Simulation summary

r²SCAN+rVV10 gives La2FeN3 [Immm] a largest local moment of 2.32 μ_B, a spontaneous magnetization of 0.00 T and an energy gain of the FM state over the most stable alternative spin configuration of -153 meV per magnetic atom.
DFT-PBEsol gives CrTi2O6 [P-31m] a ΔEf of -2.6 eV per atom.
PET-MAD, on structures that it relaxed and DFT didn't gives the Hf2SnC MAX phase (0001) surface (remark: on the Hf side of (0001), next to Hf) an activation energy for H2O* dissociation (ML potential energies and geometries) of 0.19 eV, a transition-state energy ETS for dissociative adsorption of H2O (ML force field for both relaxation and energies) of -0.776 eV and a co-adsorption energy of neighbouring H2O fragments from a machine-learning interatomic potential at its own optimised geometries of -4.42 eV.
DFT-r2SCAN predicts that ZnMn4S8 [R-3m] has a crystal density of 3.70 g/cm³, an E_compound − E_competing phases of 67 meV atom⁻¹, a cohesive energy per atom of 3.72 eV per atom and a DOS at the Fermi level of 0.21 per eV per atom.
the study of adsorption in HSE06 (starting from r²SCAN's structures) predicts that the NdCu2Ga2 (103) surface [I4/mmm] has an adsorption energy E_ads of S at the HSE06 level of -2.24 eV.
r²SCAN, harmonic predicts that Be7PbSn8As16 [I-4] has a min ω_opt(Γ) (r2SCAN, < 0 if imaginary) of 26 cm^-1, a highest Γ-point phonon frequency without LO-TO splitting (r2SCAN) of 501 cm^-1, a lowest r2SCAN phonon frequency at zone-boundary points q = G/2 (negative if imaginary) of 16 cm^-1, a r²SCAN minimum phonon frequency (negative if imaginary, otherwise set to 0) of 0 cm^-1, a phonon cutoff frequency from r2SCAN of 501 cm^-1 and a first moment of the normalized r2SCAN phonon density of states of 212 cm^-1.
DFT-r2SCAN predicts that maslovite (BiPtTe) has a modulus of rigidity of 38 GPa and a Young's modulus of elasticity of 100 GPa.
DFT-r2SCAN gives the Ta3Fe3AlSi5 (103) surface [Immm] a surface energy per unit area of 2.1 J m⁻².
DFT-r2SCAN gives Y3In5 [Cmcm] an elongation of the Wulff shape of 1.01, a flatness of the equilibrium crystal shape of 1.093, a Wulff-averaged surface energy of 0.95 J m⁻², a formation energy at a particle size of 5 nm of -0.426 eV per atom and a Wulff crystal sphericity of 0.96.
DFT-r2SCAN predicts that Fe6CoGe [R-3m] has an elongation of the Wulff shape of 1, a flatness of the equilibrium crystal shape of 1.07, a Wulff-averaged surface energy of 2.218 J m⁻², a formation energy at a particle size of 5 nm of 0.119 eV per atom and a Wulff crystal sphericity of 0.97.
DFT-r2SCAN gives MgNi2Si2 [I4/mmm] a magnetic moment per atom of 0.0 μB/atom.
DFT-r2SCAN predicts that Tl2MnGeTe4 [I-42m] has a calculated minimum direct energy gap of 0.75 eV.